Formula & Symmetry & Case & Functional & Remark & Result \\
\hline
Ba2S & P4/nmm & neutral Ba interstitial, 24-atom cell, S-rich & GGA-PBEsol & - & formation energy 3.67 eV \\
rhombohedral Mg2Zn2S3Se & R3m & Cd_Zn (next to 4 S), 1 in 8 & r²SCAN & - & lattice constant a 3.969 Å; lattice constant c 39.12 Å; mean distance from the doped site to its 4 nearest neighbours 2.529 Å; change in volume per atom 1.652 % \\
trigonal ZrNb2MoN4 & P3m1 & - & MS1 & - & density of states within about 0.4 eV of the Fermi level 0.345 states/eV per atom \\
hexagonal YbCu2 & P6_3/mmc & Au_Cu (site 2 of 2), 4.17% Au & BEEF-vdW & doubtful: the average over energy may be far from the value at the Fermi level itself, and can even change the other way & density of states within about 0.4 eV of the Fermi level 0.474 states/eV per atom \\
In2PSb & C2 & (100) surface, 4.4 Å film & GGA-PBEsol & - & electron affinity 3.67 eV \\
hexagonal NbInS2 (11-20) surface & P-6m2 & 9.8 Å film & optB86b-vdW & doubtful & density of states within about 0.2 eV of the Fermi level 0.390 states/eV per atom \\
Hf6FeGe2 & P31m & neutral N interstitial, 27-atom cell, from the pure elements & GGA-PBEsol & - & formation energy -2.60 eV \\
orthorhombic ordered Mg0.5Zn0.5Se & Pmc2_1 & - & DD-RSH-CAM & - & calculated widest gap near the Fermi level 3.703 eV; calculated gap between filled and empty levels 3.703 eV \\